DFT results

We ran DFT-HSE06 on TiIrRhIn (I-4m2) (+0.5% biaxial strain in the (001) plane) and found that its density of states within about 0.2 eV of the Fermi level is 0.229 states/eV per atom, its mean Fermi velocity is 7.776 10⁵ m/s, its energy relative to the unstrained cell is 0.797 meV/atom and its mean in-plane stress, positive in tension is 1.566 GPa.
When tetragonal CrNb5 (No. 123) is calculated with mBEEF, the density of states within about 0.2 eV of the Fermi level is 1.270 states/eV per atom.
We ran vdW-DF-cx on tetragonal CaNNiP (No. 129) and found that its density of states within about 0.2 eV of the Fermi level is 0.393 states/eV per atom.
We ran DFT-HSE06 on NbZr3C4 (Pmmm) and found that its density of states within about 0.2 eV of the Fermi level is 0.181 states/eV per atom.
We ran optB86b-vdW on orthorhombic CNVW3 (No. 44) (+1.5% equibiaxial strain in (010)) and found that its density of states within about 0.2 eV of the Fermi level is 0.421 states/eV per atom.
We ran optB86b-vdW on CuInSn (P42/mmc) and found that its density of states within about 0.2 eV of the Fermi level is 0.357 states/eV per atom.
We ran DFT (LDA) on ScZr4Mg (Cmmm) and found that its density of states within about 0.2 eV of the Fermi level is 1.277 states/eV per atom.
When cubic AlAuCuHf (No. 216) is calculated with DFT-PBEsol, the density of states within about 0.2 eV of the Fermi level is 0.320 states/eV per atom, the mean Fermi velocity is 7.177 10⁵ m/s, the shear modulus (Hill average) is 31.00 GPa, the Young's modulus (Hill average) is 87.12 GPa, the elastic constant C11 is 173.7 GPa and the elastic constant C12 is 143.2 GPa.
We ran optB88-vdW on trigonal C4SiTaV2 (No. 156) and found that its density of states within about 0.2 eV of the Fermi level is 0.640 states/eV per atom.
We ran DFT-r2SCAN on tetragonal Al2RhRu2Ta (No. 99) and found that its density of states within about 0.2 eV of the Fermi level is 0.412 states/eV per atom, its Drude plasma energy (mean over directions) is 2.994 eV, its Drude plasma energy (in the basal plane) is 3.404 eV, its Drude plasma energy (along c) is 1.928 eV, its resistivity times mean free path, ρλ (mean over directions) is 21.27 10⁻¹⁶ Ω m² and its resistivity times mean free path, ρλ (in the basal plane) is 15.40 10⁻¹⁶ Ω m².
We ran PBEsol+SOC on cubic CoCuHf2 (No. 225) and found that its density of states within about 0.2 eV of the Fermi level is 0.834 states/eV per atom.
When cubic CdCu4Zr (No. 216) is calculated with DFT-r2SCAN, the density of states within about 0.2 eV of the Fermi level is 0.203 states/eV per atom.
We ran BEEF-vdW on tetragonal BIr (No. 129) and found that its density of states within about 0.2 eV of the Fermi level is 0.354 states/eV per atom, its mean Fermi velocity is 4.987 10⁵ m/s, its Drude plasma energy (mean over directions) is 5.048 eV, its Drude plasma energy (in the basal plane) is 5.727 eV, its Drude plasma energy (along c) is 3.296 eV and its resistivity times mean free path, ρλ (mean over directions) is 11.30 10⁻¹⁶ Ω m².
When cubic AgHfMgZn (No. 216) is calculated with DFT (LDA), the density of states within about 0.2 eV of the Fermi level is 0.393 states/eV per atom, the mean Fermi velocity is 6.415 10⁵ m/s, the shear modulus (Hill average) is 46.94 GPa, the Young's modulus (Hill average) is 123.6 GPa, the elastic constant C11 is 145.1 GPa and the elastic constant C12 is 96.25 GPa.
When tetragonal Cl2Fe2OS2Sr2 (No. 139) (ε_[001] = -2%, uniaxial) is calculated with optB86b-vdW, the density of states within about 0.2 eV of the Fermi level is 0.458 states/eV per atom, the spin polarisation near the Fermi level is -61.22 % and the largest spin moment on one atom is 3.457 μB.
We ran DFT-r2SCAN on Ru2Cu2Zn3Cd (Fmmm) and found that its density of states within about 0.2 eV of the Fermi level is 0.379 states/eV per atom.